First-principles data

compound, space group, case, theory, remark, result
gas-phase reaction ZnClI → ZnI + Cl, -, -, r²SCAN-D4//PBE0-D3(BJ), -, bond dissociation enthalpy at 298 K 419.4 kJ/mol
amorphous 3:2:1 indium-gallium-zinc oxide, -, "O atom (bonded to 3 In and 1 Zn; 2.89 Å from the defect) at interstitial H (charge +1; as a hydroxyl; nearest metals Ga at 2.4 Å, In at 2.6 Å, Zn at 2.6 Å, Ga at 2.8 Å and In at 3.1 Å)", r²SCAN, such values missed their lab check; a learned potential made the glass, quadrupole coupling C_Q of ¹⁷O 1.43 MHz; field-gradient asymmetry η 0.48
niobium trialuminide, I4/mmm, "0.2 at.% excess Nb, D022 structure", PBEsol + dilute-defect thermodynamics, the same calculation in r2SCAN missed its lab check on diffusion in compounds; a lower path may exist, "effective activation energy at 300 °C of diffusion by the divacancy, formation plus migration (along c) 7.76 eV"
CH3-terminated amorphous SiO2 (4.1 Si-CH3 nm⁻²), -, "Cl atom (bonded to Si of the surface) of reacted Cl2 (split into CH3Cl (with CH3 from the slab, with no bond to the surface) and Cl (on Si)), coverage 0.69 per nm²", r²SCAN ΔSCF on r²SCAN+rVV10 geometries, "its lab check passed, but had no case like this; one small patch, and a learned potential made the glass; other products may be lower", "core-level Cl 2p3/2 binding energy (from the vacuum level of the adsorbate-free surface, calibrated to one measured line) 205.42 eV"
a-Si3N4 with 4.3 NH2/nm² and 4.3 NH/nm², -, "reaction N-H* + Hf(OtBu)4 → N-Hf(OtBu)3* + tBuOH (Hf(OtBu)4 = tetrakis(tert-butoxo)hafnium) at a full inhibitor layer of butanal (bound by butanal → C4H8O*; 0.9 per nm²), 1.16 nm² cell", optB88-vdW//r²SCAN+rVV10, not checked against measurements; its edge-sharing tetrahedra may be unusually reactive; one patch of a glass that a learned potential made; the separated products may be too high; the slab has a lower form, reaction energy (from the separated reactants to the separated products) -0.79 eV
tetragonal (P42/nmc) HfO2 with Pb on 9.38% of the cation sites and compensating vacancies on 4.69% of the O sites, -, "stress-free, one quasi-random Hf29Pb3O61 cell", LDA, "not checked against measurements; the tetragonal cell is distorted, and is tetragonal only on average", mean optical permittivity 5.36
cation-codoped polar orthorhombic ZrO2 containing Lu (12.5% of cation sites) and Ta (12.5% of cation sites), -, "stress-free, one quasi-random Zr24Lu4Ta4O64 cell, uniform polarization reversal with the polar and spacer layers swapping roles", r²SCAN+rVV10, -, mean travel of the anions relative to the cations 0.573 Å; effective charge of an anion over its travel -1.96 e
(11-20)-oriented 180° domain wall in Al0.500Mg0.250Zr0.250N with the wurtzite structure, -, "the armchair inversion boundary, one random arrangement of 240 sites", r²SCAN on r²SCAN+rVV10 geometries, not checked against measurements; the walls aren't all flat, "wall energy 168 mJ/m²; mean barrier for the wall to move one step, held flat 106 mJ/m²"
Hf2Si2O5N2 in non-crystalline form, -, "reaction Hf-N + NH3 → Hf-NH2 + H-N of one molecule with one Hf-N bond, at one 2.38 Å bond picked as typical, with the attacked Hf bonded to 4 O and 2 N, and the leaving N to 2 Si and 2 Hf at angles of 94°, 96° and 141° to the bond", r²SCAN on r²SCAN+rVV10 geometries, not checked against measurements; a learned potential made the glass; the search is unsure in glasses with a metal, energy of the molecule beside the bond before it reacts (relative to the free gas and the empty glass) 0.32 eV
*SiHF3 → *SiF3 + *H on C54-TiSi2(111) (Si-terminated), -, -, optB88-vdW//rev-vdW-DF2, the same calculation in rev-vdW-DF2 missed its lab check; a pose with a barely broken bond is lower; DFT didn't follow the whole path, activation barrier from the adsorbed reactant 0.31 eV
"bare W(110) vs. amorphous Si3N4 (4.3 nm⁻² NH2, 4.3 nm⁻² NH)", -, "initial uptake of tetrakis(ethylmethylamido)hafnium after the inhibitor acetylacetone (enol) (100 Pa; a layer with a one-molecule gap in each cell wherever it stays), precursor at 10 Pa", transition-state theory on r²SCAN+rVV10 (no better than guessing on published processes), "this method missed its lab check on sticking probabilities; first steps on ideal surfaces, not a film's selectivity; one patch of a glass that a learned potential made; the slab has a lower form; this approach missed its lab check on selectivity; uptake on W(110) is rough", log10 of the uptake rate on W(110) over that on Si3N4 (150 °C) -3.9; log10 of the uptake rate on W(110) over that on Si3N4 (250 °C) -3.8; log10 of the uptake rate on W(110) over that on Si3N4 (350 °C) -3.6
Si(001)-(2×1):Cl, -, "reaction PH3(g) + Cl* → PH2* + HCl(g) (exchange with a surface group; the two bonds swap partners) at a surface Si atom, 2.36 nm² cell", r²SCAN+rVV10, not checked against measurements, activation barrier (from the adsorbed state) 0.94 eV; transition-state energy (relative to the separated reactants) 0.82 eV; reverse barrier (from an intermediate) 0.12 eV
solid Cu(C8H5F3NO)2 (C8H5F3NO has SMILES [O-]C(=Cc1ccccn1)C(F)(F)F), -, "molecular crystal, space group P-1, 2 formula units per primitive cell", PBE0-D4//rev-vdW-DF2, "the same calculation in rev-vdW-DF2 missed its lab check on differences between like compounds; melting and decomposition are ignored; this method overstates metal-organics' vapor pressures, on average over tenfold", log10 of the vapor pressure in Pa (25 °C) -5.2; log10 of the vapor pressure in Pa (125 °C) 0.7; log10 of the vapor pressure in Pa (175 °C) 2.6; log10 of the vapor pressure in Pa (225 °C) 4.2; sublimation temperature at a vapor pressure of 1 Torr 434 K
amorphous In-Ga oxide (In:Ga = 1:5), -, "O atom (bonded to 2 In and 2 Ga; 3.91 Å from the defect) at interstitial H (charge -1; as H on metal; nearest metals Ga at 1.5 Å, Ga at 2.5 Å, In at 2.5 Å, Ga at 3.0 Å and Ga at 3.2 Å)", r²SCAN, "not checked against measurements; a learned potential made the glass; usually not the lowest form at this charge; includes a lasting rearrangement of the glass; without the cell's charged background, about 0.2 eV higher per unit of positive charge; with the core hole its sign may differ", initial-state O 1s binding-energy shift (relative to its element's mean in the defect-free film) 0.08 eV; initial-state O 1s binding-energy shift (relative to the same atom without the defect) -0.10 eV
LaPd intermetallic, Cmcm, "r2SCAN structure, axes a < c < b", r²SCAN, -, "product ρλ of resistivity and mean free path (constant mean free path, along a) 13.0 ×10⁻¹⁶ Ω m²; product ρλ of resistivity and mean free path (constant mean free path, along b) 16.7 ×10⁻¹⁶ Ω m²; product ρλ of resistivity and mean free path (constant mean free path, along c) 9.27 ×10⁻¹⁶ Ω m²; product ρλ of resistivity and mean free path (constant mean free path, from the conductivity's mean over directions) 12.3 ×10⁻¹⁶ Ω m²"
gas-phase reaction PEt3 + HF → PEt2F + C2H6, -, -, CCSD(T)//PBE0-D3(BJ), -, reaction enthalpy at 298 K -55.3 kJ/mol